Simulation summary

formula	space group	system	theory	average Si–P bond length (3 bonds of the defect Si, 64-site supercell, single k-point) [Å]
zinc-blende InP	F-43m	Si on In's site next to a vacancy of P, charge +1, Cs symmetry	HSE06 at r2SCAN's lattice	2.285